| Crystal | Space group | Case | Functional | Remark | Static relative permittivity | observed |
|---|---|---|---|---|---|---|
| ordered Mg<sub>0.75</sub>Zn<sub>0.25</sub>O | Cmmm | (001) biaxial strain, ε = +2.4% | GGA-PBEsol | - | 15 | - |
| SnSiC2 | P3m1 | - | GGA-PBEsol | - | 12 | - |
| diamond (C) | - | - | GGA-PBEsol | - | 6 | static permittivity 5.5 (diamond, 298 K) |
| ordered Cs<sub>0.5</sub>Rb<sub>0.5</sub>F | P4/mmm | - | GGA-PBE | - | 11 | - |
| Al1 B3 P4 | P-43m | +1.5% [111] uniaxial strain, lateral dimensions fixed | GGA-PBEsol | doubtful | 11 | - |
| ordered Hf<sub>0.5</sub>Zr<sub>0.5</sub>O<sub>2</sub> | P-4m2 | - | GGA-PBEsol | - | 55 | Hf0.5Zr0.5O2 (alloy, mixed orthorhombic/tetragonal): static permittivity 36 (298 K, 10 nm ALD film, oxygen-rich (10 s ozone dose), 1 kHz, zero bias, small-signal capacitance) |
| Br1 Rb1 | Pm-3m | (001) biaxial strain, ε = -2% | PBEsol+D3(BJ) | - | 6 | unstrained Br1 Rb1 (Fm-3m): static permittivity 4.9 (infrared reflectivity oscillator fit) |
| rutile HfO<sub>2</sub> | - | (001) biaxial strain, ε = -2% | GGA-PBE | - | 27 | HfO2 (phase not stated): static permittivity 25 (gate dielectric) |
| Pb2HfTiO6 | P4mm | - | GGA-PBEsol | - | 152 | - |
| ordered Cd<sub>0.5</sub>Zn<sub>0.5</sub>S | P3m1 | +1% axial strain in the [0001] direction | GGA-PBEsol | doubtful | 9 | - |
| ordered ScGa<sub>0.5</sub>Al<sub>0.5</sub>O<sub>3</sub> | P-6m2 | - | LDA | - | 21 | - |
| Cd3 F8 Sr1 | Pm-3m | - | GGA-PBEsol | - | 8 | - |
| AlP | P63mc | on the lattice of AlAs | LDA | - | 11 | unstrained AlP (zincblende, F-43m): static permittivity 9.9 |
| wurtzite MgO | - | strained +3.6% in shear between [1-100] and [0001] | r2SCAN+D4 | - | 6 | unstrained MgO (Fm-3m): static permittivity 9.64 (295 K, from oscillator fit to reflectance, infrared reflectance) |
| cubic double perovskite Ba<sub>2</sub>ZnWO<sub>6</sub> | - | - | GGA-PBEsol | - | 31 | static permittivity 29.1 (ceramic, at 6.8 GHz, sintered at 1330 C) |
| KNaH2 | P4/mmm | - | LDA | - | 57 | - |